Calculated properties

compound, symmetry, system, functional, remark, result
BaMgTl2Cl6, R-3, -, DFT (r2SCAN), -, hole effective mass (harmonic mean over directions) 2.005 mₑ
monoclinic Na3GaP2O8, "C2/m, No. 12", -, DFT-PBEsol, -, hole effective mass (harmonic mean over directions) 1.891 mₑ; G_VRH 46.46 GPa; Young's modulus (Voigt–Reuss–Hill average) 118.1 GPa; VRH Poisson's ratio 0.271; polycrystalline longitudinal sound velocity 6.505 km s⁻¹
trigonal HfPd2O6, "P-31m, No. 162", -, vdW-DF-cx, -, hole effective mass (harmonic mean over directions) 1.409 mₑ
GaAl2SbP2, Cm, -, revTPSS, doubtful, hole effective mass (harmonic mean over directions) 0.390 mₑ
Bi3SbS4Br4, P1, -, HSE06+D3(BJ), -, "hole effective mass (harmonic mean over directions) 0.872 mₑ; G_VRH 16.29 GPa; Young's modulus (Voigt–Reuss–Hill average) 40.73 GPa; highest Gamma-point phonon wavenumber of the calculated cell 333.4 1/cm; E_mix (ref. SbSBr and BiSBr, both C2/m) -4.618 meV atom⁻¹; VRH Poisson's ratio 0.250"
monoclinic SrGeSe2, "Cm, No. 8", -, DFT (LDA), doubtful, hole effective mass (harmonic mean over directions) 0.255 mₑ
trigonal CsPdO6Br, "P312, No. 149", -, MN12-L, doubtful, hole effective mass (harmonic mean over directions) 3.995 mₑ
cubic Tl2CdZnF6, "Fm-3m, No. 225", -, DFT (r2SCAN), doubtful, hole effective mass (harmonic mean over directions) 1.983 mₑ
trigonal Sn2TeS6, "P-31m, No. 162", -, PBEsol+D3(BJ), doubtful: the gap is so narrow that the bands may be inverted, hole effective mass (harmonic mean over directions) 0.411 mₑ
orthorhombic LuTaN2O, "Pmc2_1, No. 26", -, DFT-PBEsol, -, hole effective mass (harmonic mean over directions) 0.635 mₑ; G_VRH 94.49 GPa; Young's modulus (Voigt–Reuss–Hill average) 239.5 GPa; VRH Poisson's ratio 0.267; polycrystalline longitudinal sound velocity 5.234 km s⁻¹
TiSn2SSe5, P3m1, -, mBEEF, -, hole effective mass (harmonic mean over directions) 0.212 mₑ
orthorhombic HgInF5, "Cmcm, No. 63", -, MGGAC, doubtful, hole effective mass (harmonic mean over directions) 3.138 mₑ
rhombohedral Na2TlPBr6, "R-3, No. 148", -, optPBE-vdW, -, hole effective mass (harmonic mean over directions) 0.444 mₑ
rhombohedral Mg2Zn3SSe4, "R3m, No. 160", -, DFT-PBEsol, -, hole effective mass (harmonic mean over directions) 0.304 mₑ; G_VRH 22.07 GPa; Young's modulus (Voigt–Reuss–Hill average) 58.88 GPa; elastic tensor component C11 96.04 GPa; elastic tensor component C12 43.62 GPa
rhombohedral Co4AsP3SeS3, "R3, No. 146", -, DFT-PBEsol, -, hole effective mass (harmonic mean over directions) 0.457 mₑ; G_VRH 127.2 GPa; Young's modulus (Voigt–Reuss–Hill average) 304.4 GPa; elastic tensor component C11 338.5 GPa; elastic tensor component C12 84.63 GPa; elastic tensor component C13 91.01 GPa
monoclinic Ga2AlP2As, "Cm, No. 8", -, DFT (r2SCAN), -, hole effective mass (harmonic mean over directions) 0.241 mₑ; G_VRH 52.39 GPa; Young's modulus (Voigt–Reuss–Hill average) 130.1 GPa; VRH Poisson's ratio 0.242; empirical Vickers hardness estimate 7.911 GPa
BaTaNbO6, Cm, -, rMGGAC, doubtful, hole effective mass (harmonic mean over directions) 1.433 mₑ
K2PbSeTe, P21/m, -, TM, -, hole effective mass (harmonic mean over directions) 0.640 mₑ
YScSb2O8, I-4m2, -, DFT-PBEsol, -, hole effective mass (harmonic mean over directions) 1.696 mₑ; G_VRH 45.84 GPa; Young's modulus (Voigt–Reuss–Hill average) 123.7 GPa; elastic tensor component C11 218.0 GPa; elastic tensor component C12 67.49 GPa; elastic tensor component C13 98.45 GPa
rhombohedral ZnSiS3, "R-3, No. 148", -, r2SCAN+D3(BJ)-ATM, -, hole effective mass (harmonic mean over directions) 0.587 mₑ
Ag2ScAlO4, P-3m1, 1 + 1 superlattice, AM05, doubtful, hole effective mass (harmonic mean over directions) 0.776 mₑ
Pb2SSe, I-42d, -, hybrid DFT (HSE06), doubtful, hole effective mass (harmonic mean over directions) 0.565 mₑ
hexagonal GaBNAs, "P-6m2, No. 187", -, r2SCAN+rVV10, doubtful: the gap is so narrow that the bands may be inverted, hole effective mass (harmonic mean over directions) 0.190 mₑ
SrMoS4, I41/a, -, LDA+U, -, hole effective mass (harmonic mean over directions) 1.075 mₑ; G_VRH 11.22 GPa; Young's modulus (Voigt–Reuss–Hill average) 31.05 GPa; elastic tensor component C11 63.87 GPa; elastic tensor component C12 36.42 GPa
orthorhombic Ba2SrO3, "Immm, No. 71", -, DFT-PBEsol, doubtful, hole effective mass (harmonic mean over directions) 0.919 mₑ
rhombohedral Cs2PbSe2O8, "R-3m, No. 166", -, DFT (r2SCAN), -, hole effective mass (harmonic mean over directions) 2.724 mₑ
monoclinic Cd4Mg2Se5Te, "Cm, No. 8", -, DFT-PBEsol, -, hole effective mass (harmonic mean over directions) 0.300 mₑ; G_VRH 14.05 GPa; Young's modulus (Voigt–Reuss–Hill average) 38.39 GPa; highest Gamma-point phonon wavenumber of the calculated cell 288.2 1/cm; VRH Poisson's ratio 0.366; polycrystalline longitudinal sound velocity 3.663 km s⁻¹
rhombohedral ordered Mg0.2Cd0.8Te, "R3m, No. 160", -, r2SCAN+rVV10, -, hole effective mass (harmonic mean over directions) 0.267 mₑ
monoclinic SrBa2PbTeSe3, "Pm, No. 6", -, optB88-vdW, -, hole effective mass (harmonic mean over directions) 0.533 mₑ; G_VRH 22.76 GPa; Young's modulus (Voigt–Reuss–Hill average) 57.18 GPa; VRH Poisson's ratio 0.256; polycrystalline longitudinal sound velocity 3.574 km s⁻¹
orthorhombic Cs2TeS2, "Cmc2_1, No. 36", -, DFT (r2SCAN), -, hole effective mass (harmonic mean over directions) 4.944 mₑ; highest Gamma-point phonon wavenumber of the calculated cell 345.7 1/cm
monoclinic PbZn3Se2STe, "Cm, No. 8", -, DFT-PBEsol, doubtful, hole effective mass (harmonic mean over directions) 0.648 mₑ
GaAl3P3Sb, P3m1, -, DFT (r2SCAN), doubtful: the gap is so narrow that the bands may be inverted, hole effective mass (harmonic mean over directions) 0.282 mₑ